formula & space group & case & method & remark & isotropic ⁸⁹Y hyperfine coupling a [MHz] & axial ⁸⁹Y hyperfine coupling b (A∥ = a + 2b) [MHz] \\
\hline
cubic Y2O3 & Ia-3 & Zn on Y's site, charge +2, spin 3/2, on the Y site with 6 O at a mean 2.28 Å, about C3 symmetry, nucleus: Y with 6 O at 2.21 to 2.36 Å, 2.31 Å from the atom with the most spin, mean of 3 alike & DD-PBE0 on HSE06 geometries & a lower, rearranged state exists; the ground state is unsure; the isotropic part lacks core polarization & 2.33 & -0.05 \\